DFT results

Eu1 F6 Na2 (#38)
functional: r2SCAN
mean Bader charge (Na): 0.91 e
mean Bader charge (Eu): 2.46 e
mean Bader charge (F): -0.71 e

C10H13Br2N (#43)
functional: r2SCAN+rVV10
mean Bader charge (C): 0.08 e
mean Bader charge (H): 0.06 e
mean Bader charge (N): -1.27 e
mean Bader charge (Br): -0.19 e

In5 Y1 (#65)
functional: r2SCAN
mean Bader charge (Y): 1.47 e
mean Bader charge (In): -0.29 e

CePmCl5 (P21/m)
functional: r2SCAN+U
mean Bader charge (Ce): 1.84 e
mean Bader charge (Pm): 1.90 e
mean Bader charge (Cl): -0.75 e